With r2SCAN+rVV10//rev-vdW-DF2, we obtain for the reaction Ru(CH2CHCHCH2)(PhEt)* → Ru(PhEt)* + CH2CHCHCH2* on Ru(10-15) precovered with 1.2 PhEt per nm² (1.69 nm² cell, PhEt: ethylbenzene) (remark: the same calculation in rev-vdW-DF2 missed its lab check on clean surfaces' barriers; the barrier may be too high, as the path starts above the reactants' lowest state; the saddle has no imaginary mode on a rigid slab) an energy of the transition state relative to the gas-phase reactant of -4.68 eV.
Calculations on the reaction MoH2(EtCp)2* → MoH(EtCp)2* + H* on Mo(110) precovered with 1.7 (EtCp) per nm² (1.75 nm² cell) with rev-vdW-DF2 (remark: this method missed its lab check on clean surfaces' barriers) yield an energy of the transition state relative to the gas-phase reactant of -3.75 eV and an energy of the transition state less that on the clean surface, both relative to the gas of 0.86 eV.
Calculations on the reaction Al(CH3CH(CH2)CH3)3* → Al(CH3CH(CH2)CH3)2* + CH3CH(CH2)CH3* on Al-terminated RuAl(100) precovered with 1.9 acac per nm² (1.61 nm² cell, acac: acetylacetonate) with r2SCAN+rVV10//rev-vdW-DF2 (remark: the same calculation in rev-vdW-DF2 missed its lab check on clean surfaces' barriers; the barrier may be too high, as the path starts above the reactants' lowest state; any barrier to entering the layer is left out; only an estimate, as no saddle converged) yield an energy of the transition state relative to the gas-phase reactant of -0.82 eV.
Calculations on the reaction Rh(EtCp)(cod)* → Rh(EtCp)* + cod* on Rh(211) (cod: 1,5-cyclooctadiene) with optB88-vdW//rev-vdW-DF2 (remark: the same calculation in rev-vdW-DF2 missed its lab check; the barrier may be far too high, as the path may not begin at the reactant's lowest pose; DFT didn't follow the whole path) yield an energy of the transition state relative to the gas-phase reactant of -2.72 eV.
Calculations on the reaction SiH3Cl* → SiH2Cl* + H* on Co/Si-terminated CoSi(100) precovered with 3.2 Me-amd per nm² (1.56 nm² cell, Me-amd: N,N'-dimethylacetamidinate) with RPBE//rev-vdW-DF2 (remark: the layer has a lower arrangement that the search missed; the surface itself rearranges; the layer rearranges into a higher form than its reference, and a lower one may exist) yield an energy of the transition state relative to the gas-phase reactant of 1.06 eV.
Calculations on the reaction Ir(CH2CHCHCH2)(Cp)* → Ir(CH2CHCHCH2)* + (Cp)* on Ir(111) precovered with 5.6 CO per nm² (1.61 nm² cell) with optB88-vdW//rev-vdW-DF2 (remark: the same calculation in rev-vdW-DF2 missed its lab check on clean surfaces' barriers; any barrier to entering the layer is left out; the saddle is mainly another motion than the bond's breaking) yield an energy of the transition state relative to the gas-phase reactant of -0.09 eV.
Calculations on the reaction Pt(CH3)3(Cp)* → Pt(CH2)(CH3)2(Cp)* + H* on Si-terminated PtSi(011) (axes b < a < c) precovered with 17.7 Pt per nm² (1.58 nm² cell) with r2SCAN+rVV10//rev-vdW-DF2 (remark: the same calculation in rev-vdW-DF2 missed its lab check on clean surfaces' barriers; the barrier may be far too high, as the path may not begin at the reactant's lowest pose) yield an energy of the transition state relative to the gas-phase reactant of -1.53 eV.
With r2SCAN+rVV10//rev-vdW-DF2, we obtain for the reaction SiI3OCH(CH3)2* → SiI2OCH(CH3)2* + I* on Si/Ti-terminated C54-TiSi2(131) (axes a < b < c) (remark: the same calculation in rev-vdW-DF2 missed its lab check; it probably has a faster way to split; the top lies below the separated reactants or products) an energy of the transition state relative to the gas-phase reactant of -2.81 eV.